## amorphous HfO2 with 6.7 OH per nm², trimethylgallium adsorbed on a full inhibitor layer of butanethiol (bound by BuSH + OH* → C4H9S* + H2O; 3.3 per nm²), 1.19 nm² cell
transition-state theory on optB88-vdW//r²SCAN+rVV10 results
remark: not checked against measurements; one patch of a glass that a learned potential made; with estimated vibrations
Arrhenius activation energy of molecular desorption (250 °C): 1.01 eV
log10 of the rate constant of molecular desorption in s⁻¹ (150 °C): 7.9
log10 of the rate constant of molecular desorption in s⁻¹ (250 °C): 10.2
log10 of the rate constant of molecular desorption in s⁻¹ (350 °C): 11.8

## amorphous WO<sub>3</sub> slab with a surface OH density of 4.1 per nm², modeling the native oxide on tungsten, tricarbonyl(cycloheptatriene)molybdenum adsorbed, 1.46 nm² cell
rev-vdW-DF2//r²SCAN+rVV10 results
remark: not checked against measurements; one patch of a glass that a learned potential made
molecular adsorption energy (negative if bound): -0.80 eV

## bare Ru(0001) surface, reaction Hf(NMe2)4 → Hf(NMe2)3* + NMe2* (Hf(NMe2)4 = tetrakis(dimethylamido)hafnium) at a full inhibitor layer of 1,3-diisopropylimidazol-2-ylidene (bound by IiPr → C9H15N2* + ½ H2; 1.9 per nm²), 1.57 nm² cell, gas at 10 Pa
transition-state theory on r²SCAN+rVV10 results
remark: not checked against measurements; from a constrained structure, not a true saddle; with estimated vibrations
log10 of the prefactor of the reaction from the adsorbed state in s⁻¹ (250 °C): 8.6
log10 of the rate constant of the reaction from the adsorbed state in s⁻¹ (250 °C): -35.1

## bare Cu(111) surface, (cyclopentadienyl)tris(dimethylamido)hafnium adsorbed on a full inhibitor layer of butanoic acid (bound by nPrCOOH → C4H7O2* + ½ H2; 6.1 per nm²), 1.48 nm² cell, gas at 10 Pa
transition-state theory on rev-vdW-DF2//r²SCAN+rVV10 results
remark: not checked against measurements; with estimated vibrations
log10 of the equilibrium fractional coverage by the intact molecule, ignoring reactions (250 °C): -11.5

## bare W(110) surface, reaction [C2H5O]* + MoO2Cl2 → Cl* + [C2H5O]MoO2Cl* at a full inhibitor layer of ethanol (bound by EtOH → C2H5O* + ½ H2; 6.7 per nm²), less one molecule per cell,, 1.48 nm² cell, gas at 10 Pa
transition-state theory on rev-vdW-DF2//r²SCAN+rVV10 results
remark: not checked against measurements; from a constrained structure, not a true saddle; other bonds change too; the adsorbed precursor is ionized, so this holds only at about one per cell; the reference layer relaxed to a lower form; the top may be a constrained point on the way into the layer; with estimated vibrations
log10 of the net rate per site in s⁻¹, ignoring competing reactions (250 °C): -0.3
log10 of the net rate per site in s⁻¹, ignoring competing reactions (400 °C): -0.4
log10 of the net rate per site in s⁻¹, ignoring competing reactions (550 °C): -0.4

## Cl-passivated Si(100)-2×1 with each dimer atom bonded to one Cl, (cyclopentadienyl)tris(dimethylamido)hafnium adsorbed, 1.18 nm² cell, gas at 10 Pa
transition-state theory on r²SCAN+rVV10 results
remark: not checked against measurements; an electron probably moves on adsorption
log10 of the equilibrium fractional coverage by the intact molecule, ignoring reactions (250 °C): -9.8

## Cu2O(100) with 5.6 bridging OH per nm² (a model of copper's native oxide), carrying the product of Ru(C6H6)(chd) → C12H13Ru* + H* (by C-H scission, and then H2O leaves to the gas, taking the surface's OH with it), reaction Ru(chd)(C6H5)* + H2 → Ru(C6H5)(H2)* + chd (with the co-reactant's H-H bond parted), 1.43 nm² cell, gas at 10 Pa
transition-state theory on r²SCAN+rVV10 results
remark: not checked against measurements; the precursor's own reaction is doubtful; with estimated vibrations
Arrhenius activation energy of desorption of the gaseous product (250 °C): 0.65 eV
log10 of the prefactor of desorption of the gaseous product in s⁻¹ (250 °C): 16.2
log10 of the rate constant of desorption of the gaseous product in s⁻¹ (250 °C): 9.9

## clean NiAl(110) surface, bis(ethylcyclopentadienyl)ruthenium adsorbed, 0.92 nm² cell
RPBE//r²SCAN+rVV10 results
remark: not checked against measurements; crowded by its periodic images
molecular adsorption energy (negative if bound): 0.38 eV

## bare Pt(111) surface, reaction [C4H7O]* + MoCl5 → Cl* + [C4H7O]MoCl4* at a full inhibitor layer of butanal (bound by butanal → C4H7O* + ½ H2; 5.4 per nm²), 1.67 nm² cell
rev-vdW-DF2//r²SCAN+rVV10 results
remark: not checked against measurements; an unconfirmed saddle; the adsorbed precursor is ionized, so this holds only at about one per cell; the reference layer relaxed to a lower form
activation barrier (from the adsorbed state): 2.19 eV

## amorphous MoO3 with 4.1 OH per nm² (a model of molybdenum's native oxide), carrying the product of O-H* + Ru(acac)3 → O-Ru(acac)2* + Hacac, H2 adsorbed, 1.46 nm² cell
transition-state theory on HSE06-D3(BJ)//r²SCAN+rVV10 results
remark: not checked against measurements; one patch of a glass that a learned potential made; the precursor's own reaction is doubtful
Arrhenius activation energy of molecular desorption (250 °C): 0.01 eV
log10 of the rate constant of molecular desorption in s⁻¹ (150 °C): 12.2
log10 of the rate constant of molecular desorption in s⁻¹ (250 °C): 12.3
log10 of the rate constant of molecular desorption in s⁻¹ (350 °C): 12.3
log10 of the rate constant of molecular desorption in s⁻¹ (450 °C): 12.3

## bare Mo(110), reaction [C4H9S]* + InCp → C5H5* + [C4H9S]In (InCp = (cyclopentadienyl)indium) at a full inhibitor layer of butanethiol (bound by BuSH → C4H9S* + ½ H2; 5.9 per nm²), 1.54 nm² cell, gas at 10 Pa
transition-state theory on rev-vdW-DF2//r²SCAN+rVV10 results
remark: not checked against measurements; a higher saddle may lie on the way; an unconfirmed saddle; the separated products may be too high; with estimated vibrations
log10 of the net rate per site in s⁻¹, ignoring competing reactions (150 °C): -25.7
log10 of the net rate per site in s⁻¹, ignoring competing reactions (250 °C): -20.9
log10 of the net rate per site in s⁻¹, ignoring competing reactions (350 °C): -17.5

## clean TiN(100) surface, inhibitor layer of octylphosphonic acid (bound by OctPO3H2 → PC8H18O3* + ½ H2), 1.78 nm² cell
r²SCAN+rVV10 results
remark: this method missed its lab check on layers' densities and losses; its electronic state is in doubt; the layer may not be full
saturation coverage (until sites run out or further molecules gain over 2.0 eV less than the first): 5.0 molecules per nm²

## amorphous SiO<sub>2</sub> with a methylated surface, used as a model of SiOCH, having 2.8 Si-CH<sub>3</sub> and 1.4 OH per square nanometer, reaction O-H* + Cu(hfac)2 → O-Cu(hfac)* + Hhfac (Cu(hfac)2 = bis(hexafluoroacetylacetonato)copper), 2.90 nm² cell
HSE06-D3(BJ)//r²SCAN+rVV10 results
remark: r2SCAN+rVV10 missed its lab check on barriers; one patch of a glass that a learned potential made; the slab may have a lower form
activation barrier (from the adsorbed state): 1.19 eV
transition-state energy (relative to the separated reactants): 0.03 eV

## hydroxylated monoclinic ZrO2(-111), with 4.5 bridging OH per nm², carrying the product of O-H* + MoOCl4 → O-MoOCl3* + HCl, H2 adsorbed, 1.33 nm² cell, gas at 10 Pa
transition-state theory on optB88-vdW//r²SCAN+rVV10 results
remark: not checked against measurements
log10 of the equilibrium fractional coverage by the intact molecule, ignoring reactions (250 °C): -8.1

## disordered RuO2 layer on Ru(0001), with 3.8 OH per nm² (a model of ruthenium's native oxide), reaction C4H12NOSi* + H2 → C4H13NOSi + H* at a full inhibitor layer of bis(dimethylamino)dimethylsilane (bound by SiMe2(NMe2)2 + H* → SiC4H12N* + C2H7N; 1.9 per nm²), 1.57 nm² cell, gas at 10 Pa
transition-state theory on r²SCAN+rVV10 results
remark: this method missed its lab check on layers' densities and losses; one patch of a glass that a learned potential made; the reference surface relaxed to a lower form; the surface rearranged as it relaxed
log10 of the rate constant of desorption of the gaseous product in s⁻¹ (250 °C): 4.9
log10 of the reaction probability per collision (250 °C): -5.6

## clean distorted cubic-phase TaN(100), pentakis(dimethylamido)tantalum adsorbed on a full inhibitor layer of bis(dimethylamino)dimethylsilane (bound by SiMe2(NMe2)2 → SiC4H12N* + C2H6N*; 1.3 per nm²), less one molecule per cell,, 1.54 nm² cell, gas at 10 Pa
transition-state theory on rev-vdW-DF2//r²SCAN+rVV10 results
remark: not checked against measurements; its electronic state is in doubt; the ideal slab's distortion is peculiar to this cell; with estimated vibrations
log10 of the equilibrium fractional coverage by the intact molecule, ignoring reactions (250 °C): -5.2

## wurtzite-type CoO(0001) surface with a bridging OH coverage of 5.7 nm⁻² (model of the native oxide of Co), reaction O-[C6H11]* + Ru(EtCp)2 → O-Ru(EtCp)* + [C6H11]EtCp* (Ru(EtCp)2 = bis(ethylcyclopentadienyl)ruthenium) at a full inhibitor layer of 3-hexyne (bound by hexyne + H* → C6H11*; 2.8 per nm²), less one molecule per cell,, 1.40 nm² cell
HSE06-D3(BJ)//r²SCAN+rVV10 results
remark: not checked against measurements
reaction energy (from the separated reactants to the adsorbed products): 1.36 eV

## Si<sub>0.5</sub>Ge<sub>0.5</sub>(100)-2×1 surface with one hydrogen atom bonded to each end of every dimer, reaction Si-H* + MoF6 → Si-MoF5* + HF, 1.22 nm² cell, gas at 10 Pa
transition-state theory on r²SCAN+rVV10 results
remark: this method missed its lab check on sticking probabilities; a higher saddle may lie on the way; a structure isn't fully relaxed; an electron probably moves on adsorption; one random arrangement of the alloy; with estimated vibrations
log10 of the prefactor of the reaction from the adsorbed state in s⁻¹ (250 °C): 12.3
log10 of the rate constant of the reaction from the adsorbed state in s⁻¹ (250 °C): 1.8

## bare β-Mo2N(001), reaction Hf(NMe2)4 → C8H23HfN4* + H* (by C-H scission, on the surface's metal atoms; Hf(NMe2)4 = tetrakis(dimethylamido)hafnium), 1.44 nm² cell, gas at 10 Pa
transition-state theory on r²SCAN+rVV10 results
remark: this method missed its lab check on sticking probabilities; its electronic state is in doubt; r2SCAN+rVV10's magnetism here may be an artefact; the slab has a lower form
log10 of the reverse rate constant in s⁻¹ (250 °C): 4.8

## bare W-terminated WC(0001), MoF6 adsorbed, 0.88 nm² cell
RPBE//r²SCAN+rVV10 results
remark: not checked against measurements
molecular adsorption energy (negative if bound): -1.35 eV